Computed values

* GeSiN$_2$O [#9], (010)-oriented surface, 8.5 Å film: HSE06@PBE IP 7.48 eV
* MnFe$_2$CoNi$_2$ [#10], (001)-oriented surface, 6.1 Å film: LDA magnetization M 1.99 μ_B/atom
* Li$_5$NCl$_2$ [#166], (11-20)-oriented surface, 7.2 Å film: PBEsol calculated direct gap E$_g$,dir 1.637 eV
* ordered Ga$_{0.2}$Al$_{0.8}$As [#8], (010)-oriented surface, 4.0 Å film: PBE (remark: doubtful: it includes the strain energy of another functional's geometry) surface formation energy 0.55 J/m²
* Hf$_4$CN [#65]: PET-OMat-S (machine-learned potential) B$_0$ 179 GPa
* BeGeP$_2$ [#122], B-on-Be substitution ($\mathrm{B_{Be}}$), 1 in 8: PBEsol energy of substitution 1.15 eV
* ordered Sn$_{0.25}$Ge$_{0.75}$ [#156], neutral interstitial H atom ($\mathrm{H_{i}}$), 32-atom cell, Ge-rich: PBE E$_f$ 1.02 eV
* wurtzite ZnO [#186], (10-10)-oriented surface, 5.6 Å film: HSE06@PBE calculated direct gap E$_g$,dir 2.998 eV; vs expt.: bulk ZnO (P63mc): band gap 3.3 eV (298 K)